Cu3(OH)2F4 (P21/c) by r2SCAN+U -> formation energy -1.5 eV atom⁻¹
La2TaS6 (P21/c) by DFT-r2SCAN -> La 5d electron count per atom (filled states) 1.7, La 4f electron count per atom (filled states) 0.2, mean energy of the filled lanthanum 4f states measured from the Fermi level -1.44 eV, Ta 5d electron count per atom (filled states) 3.5, S 3p electron count per atom (filled states) 4.6, mean energy of the filled sulfur 3p states measured from the Fermi level -2.07 eV